rev-vdW-DF2//r²SCAN+rVV10 run on α-cristobalite SiO2(101) with 4.9 single silanols per nm², etch step (*O)3Si(OCH3) + HCl(g) → (*O)2SiCl(OCH3) + *OH (HCl breaking the Si-O back bond), 1.63 nm² cell (remark: not checked against measurements) finished: adsorption energy before reaction (negative if bound) = -0.45 eV, reaction energy (from the separated reactants to the product) = 0.87 eV, reaction energy (from the separated reactants to the product, at the best site found) = 0.09 eV
rev-vdW-DF2//r²SCAN+rVV10 run on Cl-covered Si₀.₅Ge₀.₅(100) surface (2×1, 1 Cl on each dimer atom), etch step (*Ge)2SiCl2 + HCl(g) → (*Ge)SiCl3 + *GeH (HCl breaking the Si-Ge back bond; once the site has reacted with 1 Cl2), Si center, neighbors before reaction Cl (2.03 Å), Cl (2.09 Å), Ge (2.37 Å) and Ge (2.43 Å), scission of the 2.37 Å bond, 1.22 nm² cell (remark: not checked against measurements; includes the strain of a crowded layer; one random arrangement of the alloy) finished: adsorption energy before reaction (negative if bound) = -0.18 eV, reaction energy (from the separated reactants to the product, at the best site found) = -0.88 eV
HSE06-D3(BJ)//r²SCAN+rVV10 run on Si(111):H with one H per top Si, etch step (*Si)SiCl3 + Cl2(g) → *SiCl + SiCl4(g) (Cl2 breaking the last Si-Si back bond), surface unit cell of 1.15 nm² (remark: not checked against measurements) finished: adsorption energy before reaction (negative if bound) = -0.29 eV, reaction energy (from the separated reactants to the separated products) = -2.99 eV, reaction energy (from the separated reactants to the adsorbed products, before desorption) = -3.24 eV, desorption energy of the gaseous product = 0.26 eV
HSE06-D3(BJ)//r²SCAN+rVV10 run on H-passivated GaN(0001), reaction GaH(g) + H* → GaH2* (insertion in a surface bond) at a surface Ga atom, H-covered to 0.75 monolayer, 1.05 nm² periodic surface cell (remark: not checked against measurements) finished: adsorption energy before reaction (negative if bound) = -2.69 eV, reaction energy (from the separated reactants to the product) = -2.50 eV
ωB97M-V//r²SCAN+rVV10 run on β-ZrF₄(100) with one added ZrF₄ unit, ligand transfer F* + SiHCl(CH3)2 → Cl* + SiHF(CH3)2, which hands Cl to the added Zr atom (originally bonded to 6 F), surface unit cell of 1.54 nm² (remark: not checked against measurements) finished: adsorption energy before reaction (negative if bound) = -0.68 eV, reaction energy (from the separated reactants to the separated products) = -0.09 eV, reaction energy (from the separated reactants to the adsorbed products, before desorption) = -0.92 eV, desorption energy of the gaseous product = 0.83 eV
rev-vdW-DF2//r²SCAN+rVV10 run on amorphous Si₃N₄ surface terminated with 4.3 NH₂ and 4.3 NH per nm², etch step (*N)3Si(NH2) + H2O(g) → (*N)3Si(OH) + NH3(g) (H2O replacing NH2), initial coordination shell of the reacting Si: 4 N at 1.73, 1.73, 1.79 and 1.79 Å, scissile bond 1.73 Å, supercell area 1.16 nm² (remark: not checked against measurements; one patch of a glass that a learned potential made; one site of one small amorphous model; the surface is metastable, as it has a lower form) finished: adsorption energy before reaction (negative if bound) = -0.72 eV
r²SCAN+rVV10 run on aminated monoclinic HfO2(001), with 3.8 bridging NH2 and 3.8 bridging OH per nm², etch step *Hf + *NH2 + HCl(g) → *Hf-Cl + NH3(g) (HCl turning NH2 into NH3), 1.06 nm² cell (remark: not checked against measurements; the surface is metastable, as it has a lower form) finished: adsorption energy before reaction (negative if bound) = -0.34 eV, reaction energy (from the separated reactants to the separated products) = -0.20 eV, reaction energy (from the separated reactants to the separated products, at the best site found) = -0.58 eV, reaction energy (from the separated reactants to the adsorbed products, before desorption) = -1.45 eV
HSE06-D3(BJ)//r²SCAN+rVV10 run on Cl-covered Si₀.₇₅Ge₀.₂₅(001)-2×1, coherently strained to Si (−1.0% in-plane strain), reaction H2(g) + Cl* → H* + HCl(g) (exchange with a surface group; the two bonds swap partners) at a surface Si atom, surface cell area 2.36 nm² (remark: not checked against measurements; one random arrangement of the alloy) finished: adsorption energy before reaction (negative if bound) = -0.05 eV, reaction energy (from the separated reactants to the separated products) = 0.74 eV, reaction energy (from the separated reactants to the adsorbed products, before desorption) = 0.53 eV, desorption energy of the gaseous product = 0.21 eV
rev-vdW-DF2//r²SCAN+rVV10 run on Ge(100)(2×1) with two H atoms per dimer (one on each Ge), etch step (*Ge)2(*GeH)GeH + HF(g) → (*Ge)(*GeH)GeHF + *GeH (HF breaking the Ge-Ge back bond), 1.28 nm² supercell (remark: not checked against measurements) finished: adsorption energy before reaction (negative if bound) = -0.21 eV, reaction energy (from the separated reactants to the product) = 0.40 eV
HSE06-D3(BJ)//r²SCAN+rVV10 run on YF₃ (010) surface, ligand transfer F* + Hacac → acac* + HF, which hands acac to a top Y atom (originally bonded to 8 F), surface unit cell of 1.66 nm² (remark: not checked against measurements) finished: adsorption energy before reaction (negative if bound) = -1.24 eV, reaction energy (from the separated reactants to the separated products) = -0.12 eV, reaction energy (from the separated reactants to the adsorbed products, before desorption) = -0.92 eV, desorption energy of the gaseous product = 0.80 eV
r²SCAN+rVV10 run on clean m-ZrO₂(-111), etch step *Zr + *OH + HF(g) → *Zr-F + H2O(g) (HF turning OH into H2O; once the site has reacted with 1 HF), surface unit cell of 1.33 nm² (remark: not checked against measurements; other bonds change too) finished: adsorption energy before reaction (negative if bound) = -0.87 eV
RPBE//r²SCAN+rVV10 run on SrF2(111), ligand transfer F* + Si(CH3)4 → CH3* + SiF(CH3)3, which hands CH3 to a top Sr atom (originally bonded to 7 F), 1.29 nm² cell (remark: not checked against measurements) finished: adsorption energy before reaction (negative if bound) = 0.18 eV, reaction energy (from the separated reactants to the separated products) = 1.64 eV, reaction energy (from the separated reactants to the adsorbed products, before desorption) = 1.69 eV, desorption energy of the gaseous product = -0.05 eV
HSE06-D3(BJ)//r²SCAN+rVV10 with a ωB97M-V cluster correction run on 4H-SiC(0001), with one H on each top Si atom, etch step (*C)3SiH + NF2(g) → (*C)3Si• + NHF2(g) (NF2• taking H), 0.98 nm² cell (remark: not checked against measurements; on the hexagonally stacked one of this polytype's two terraces) finished: adsorption energy before reaction (negative if bound) = -0.10 eV, reaction energy (from the separated reactants to the separated products) = 0.75 eV, reaction energy (from the separated reactants to the adsorbed products, before desorption) = 0.58 eV, desorption energy of the gaseous product = 0.17 eV
HSE06-D3(BJ)//r²SCAN+rVV10 run on fivefold-coordinated site on GaF₃(01-12), ligand transfer F* + Hacac → acac* + HF, which hands acac to a top Ga atom (originally bonded to 5 F), surface unit cell of 2.01 nm² (remark: not checked against measurements) finished: adsorption energy before reaction (negative if bound) = -2.02 eV, reaction energy (from the separated reactants to the separated products) = -1.05 eV, reaction energy (from the separated reactants to the separated products, in the surface's lowest form found) = -1.16 eV
RPBE//r²SCAN+rVV10 run on clean GaAs(001)-β2(2×4), reaction Ga(CH3)3(g) → Ga(CH3)2* + CH3* (dissociative adsorption; Ga(CH3)2 goes to the As atom and CH3 to the Ga atom) at a threefold atom at the trench's edge and the dimer atom that it bears (bare Ga and bare As), 2.55 nm² cell (remark: not checked against measurements) finished: adsorption energy before reaction (negative if bound) = 0.20 eV, reaction energy (from the separated reactants to the product) = -0.39 eV
HSE06-D3(BJ)//r²SCAN+rVV10 run on amorphous Si₂N₂O with NH₂, OH and NH surface densities of 1.7, 3.4 and 3.4 nm⁻², respectively, etch step (*NH)(*O)SiF2 + H2O(g) → (*O)SiF2(OH) + *NH2 (H2O breaking the Si-N back bond; once the site has reacted with 1 HF), at the Si that starts bonded to F at 1.58, F at 1.60, O at 1.62 and N at 1.68 Å, whose 1.68 Å bond breaks, 1.18 nm² cell (remark: not checked against measurements; one patch of a glass that a learned potential made; one site of one small amorphous model; the surface is metastable, as it has a lower form) finished: adsorption energy before reaction (negative if bound) = -0.62 eV, reaction energy (from the separated reactants to the product, at the best site found) = 0.70 eV